{"formula": "hexagonal Co", "sg": "No. 191", "case": "(0001) facet, film thickness 8.8 Å", "xc": "LDA", "DOS within ~0.2 eV of EF [states/eV per atom]": 1.117, "spin polarization near EF [%]": -53.76, "highest spin magnetic moment among all atomic sites [μB]": 1.722, "magnetocrystalline anisotropy energy E_MCA (positive favors an easy axis) [meV/atom]": -0.021, "MAE per unit area of the film (positive for easy axis) [mJ/m²]": -0.290, "orbital magnetic moment of the most magnetic element [μB]": 0.065}
{"formula": "hexagonal NiCaSi2", "sg": "No. 194", "xc": "r2SCAN", "DOS within ~0.2 eV of EF [states/eV per atom]": 0.293}
{"formula": "PdSc3O", "case": "(100) film, ≈9-Å-thick layer, indices in the ordered crystal's lattice basis", "xc": "r2SCAN", "DOS within ~0.2 eV of EF [states/eV per atom]": 0.829}
{"formula": "Hf4Ru5Sn", "sg": "P4/mmm", "xc": "r2SCAN", "DOS within ~0.2 eV of EF [states/eV per atom]": 0.204}
{"formula": "tetragonal Cu8Au", "sg": "No. 139", "xc": "PBEsol", "DOS within ~0.2 eV of EF [states/eV per atom]": 0.296, "Hill shear modulus [GPa]": 55.47, "Young's modulus (Voigt–Reuss–Hill average) [GPa]": 150.0, "elastic stiffness constant C11 [GPa]": 266.3, "elastic stiffness constant C12 [GPa]": 95.95, "elastic stiffness constant C13 [GPa]": 148.0}
{"formula": "monoclinic Sn3CuAu2", "sg": "No. 12", "case": "(100) facet, film thickness 19.5 Å", "xc": "r2SCAN", "DOS within ~0.2 eV of EF [states/eV per atom]": 0.363}
{"formula": "CoPtSe4", "sg": "P2/m", "xc": "HSE06", "DOS within ~0.2 eV of EF [states/eV per atom]": 0.228}
{"formula": "Mg3Y3Rh2Zn", "sg": "P-62m", "case": "(10-10) surface, 19.2 Å film", "xc": "HSE06", "DOS within ~0.2 eV of EF [states/eV per atom]": 0.551}
{"formula": "tetragonal Au6PdMg", "sg": "No. 139", "case": "(100) facet, film thickness 10.0 Å", "xc": "HSE06", "remark": "doubtful", "DOS within ~0.2 eV of EF [states/eV per atom]": 0.270}
{"formula": "rhombohedral Y4C2Te", "sg": "No. 166", "xc": "vdW-DF3-opt1", "DOS within ~0.2 eV of EF [states/eV per atom]": 0.603}
{"formula": "rhombohedral Ni2Pd3Co2", "sg": "No. 160", "xc": "PBEsol", "DOS within ~0.2 eV of EF [states/eV per atom]": 1.215, "spin polarization near EF [%]": -70.36, "highest spin magnetic moment among all atomic sites [μB]": 1.962}
{"formula": "CsCl-type TlLa", "sg": "No. 221", "case": "(110) facet, film thickness 13.9 Å", "xc": "PBEsol", "DOS within ~0.2 eV of EF [states/eV per atom]": 1.000}
{"formula": "ZnTa8", "case": "(110) film, thickness of about 14 Å, with substitution of the outermost Ta by Zr", "xc": "PBEsol", "DOS within ~0.2 eV of EF [states/eV per atom]": 1.162}
{"formula": "tetragonal Cu8Sb", "sg": "No. 139", "case": "(100) facet, film thickness 7.8 Å", "xc": "r2SCAN", "DOS within ~0.2 eV of EF [states/eV per atom]": 0.189}
{"formula": "rhombohedral NiFe4Mn2", "sg": "No. 166", "case": "(0001) facet, film thickness 13.9 Å", "xc": "r2SCAN", "DOS within ~0.2 eV of EF [states/eV per atom]": 0.966, "spin polarization near EF [%]": -53.05, "highest spin magnetic moment among all atomic sites [μB]": 2.987}
{"formula": "TiVMo2N4", "sg": "P3m1", "case": "(11-20) surface, 5.6 Å film", "xc": "r2SCAN+SOC", "DOS within ~0.2 eV of EF [states/eV per atom]": 0.611}
{"formula": "PdNi3B2", "sg": "Fmm2", "case": "(110) surface, 5.6 Å film", "xc": "HSE06", "remark": "doubtful: the cells may differ in a second way, such as a distortion that only some of them made, so their differences needn't come from the stated change", "DOS within ~0.2 eV of EF [states/eV per atom]": 0.420}
{"formula": "tetragonal Ag2BaGe2", "sg": "No. 139", "case": "(100) facet, film thickness 4.6 Å", "xc": "PBEsol", "DOS within ~0.2 eV of EF [states/eV per atom]": 0.693}
{"formula": "cubic CdBa", "sg": "No. 221", "case": "(110) facet, film thickness 14.7 Å", "xc": "r2SCAN", "DOS within ~0.2 eV of EF [states/eV per atom]": 0.837}
{"formula": "Ca3Cu4Ga4", "sg": "I-43m", "case": "(001) surface, 11.1 Å film", "xc": "r2SCAN+D4", "DOS within ~0.2 eV of EF [states/eV per atom]": 0.626}
{"formula": "FeCo2", "sg": "C2/m", "case": "(001) surface, 15.8 Å film", "xc": "HSE06", "DOS within ~0.2 eV of EF [states/eV per atom]": 0.326, "spin polarization near EF [%]": -28.85, "highest spin magnetic moment among all atomic sites [μB]": 3.168}
{"formula": "orthorhombic AlWO4", "sg": "No. 65", "xc": "HSE06", "DOS within ~0.2 eV of EF [states/eV per atom]": 0.046}
{"formula": "Sr2PdGe2", "sg": "C2/m", "case": "(010) surface, 6.6 Å film", "xc": "PBEsol", "DOS within ~0.2 eV of EF [states/eV per atom]": 0.622}
{"formula": "La4Zn2O", "sg": "I4/mmm", "case": "(001) surface, 7.3 Å film", "xc": "HSE12", "DOS within ~0.2 eV of EF [states/eV per atom]": 0.666}
{"formula": "Y3Al", "sg": "Pm-3m", "case": "(111) surface, 5.4 Å film", "xc": "LDA", "remark": "doubtful", "DOS within ~0.2 eV of EF [states/eV per atom]": 1.833}
{"formula": "Y4PdNi", "sg": "C2/c", "case": "(001) surface, 5.1 Å film", "xc": "r2SCAN", "DOS within ~0.2 eV of EF [states/eV per atom]": 0.992}
{"formula": "tetragonal Al3NiRu2", "sg": "No. 123", "case": "(101) facet, film thickness 8.4 Å", "xc": "WC", "DOS within ~0.2 eV of EF [states/eV per atom]": 0.651}
{"formula": "tetragonal MgCa4", "sg": "No. 87", "case": "(110) facet, film thickness 13.6 Å", "xc": "r2SCAN", "DOS within ~0.2 eV of EF [states/eV per atom]": 1.289}
{"formula": "tetragonal MnHf5Sb2", "sg": "No. 140", "case": "(101) facet, film thickness 4.9 Å", "xc": "r2SCAN", "DOS within ~0.2 eV of EF [states/eV per atom]": 0.817, "spin polarization near EF [%]": -12.65, "highest spin magnetic moment among all atomic sites [μB]": 0.470}
{"formula": "hexagonal In2Mg3Ca3", "sg": "No. 189", "case": "(10-10) facet, film thickness 6.9 Å", "xc": "TM", "remark": "doubtful", "DOS within ~0.2 eV of EF [states/eV per atom]": 0.809}
{"formula": "BaMgSnAs2", "sg": "Cmc21", "case": "(100) surface, 6.8 Å film", "xc": "r2SCAN", "DOS within ~0.2 eV of EF [states/eV per atom]": 0.221}
{"formula": "tetragonal Co2VMg", "sg": "No. 123", "case": "(110) facet, film thickness 8.1 Å", "xc": "PBEsol", "DOS within ~0.2 eV of EF [states/eV per atom]": 0.795, "spin polarization near EF [%]": 7.30, "highest spin magnetic moment among all atomic sites [μB]": 0.190}